DFT results

With WC, we obtain for LiAl2 [Fm-3m] (on the lattice of AuAl2) a calculated band gap Eg of 0.00 eV.
Calculations on rutile VO2 [P42/mnm, #136] (+0.8% (001) biaxial strain) with PBEsol yield a lattice strain Δd/d0 of the (001) planes of -0.562 %.
Calculations on NbMoS2Se2 [P-6m2, #187] with PBE+D3(BJ) yield a D(E) averaged from about 0.2 eV below to about 0.2 eV above EF of 0.471 states/eV per atom.
Calculations on SnSi2O6 [C2, #5] (ε = +3% along [100], all other strain components zero) with rigid-ion Morse (force field) yield a lowest optical phonon frequency at Γ (imaginary shown as negative) of 84.52 cm^-1.
With WC, we obtain for Ca2NH [P-3m1, #164] (+3% [11-20]/[1-100] shear strain) a calculated direct band gap of 1.623 eV.
Calculations on CoRu3Si4 [Pm] with optB88-vdW yield a total magnetic moment per atom of 0.05 Bohr magnetons per atom.
With r2SCAN, we obtain for Rb2PtF6 [P-3m1, #164] (+1.5% [11-20]/[1-100] shear strain) a strain-induced change in total energy of 0.199 meV atom⁻¹ and a tangential stress of 0.263 GPa.
Calculations on W2MoGeSi5 [Cm] (+1.5% biaxial strain in the (001) plane) with PBE yield an a-axis length of 12.33 Å, a b-axis lattice constant of 4.660 Å, a lattice parameter c of 4.564 Å, a D_calc of 8.726 g/cm3, a mean nearest-neighbor separation of 2.618 Å and a minimum distance from Si to its nearest neighbors of 2.595 Å.
With PBE+D3, we obtain for Te-I a lowest optical phonon frequency at Γ (imaginary shown as negative) of 92.69 cm^-1.
With MACE-MPA-0+D3(BJ) (machine-learned potential), we obtain for ordered LiCl0.5I0.5 [P4mm, #99] (remark: without LO-TO splitting) a highest phonon wavenumber at q = 0 (without LO–TO splitting) of 368 cm^-1.
With PBE, we obtain for MgGe2HfO5 [P3m1, #156] a hole eff. mass (directional harmonic avg.) of 4.494 mₑ.
With PBEsol, we obtain for Ti6Co3Al7 [Pmm2, #25] (under 10 GPa) a D(E) averaged from about 0.4 eV below to about 0.4 eV above EF of 0.866 states/eV per atom and a largest atomic spin magnetic moment of 0.002 μ_B.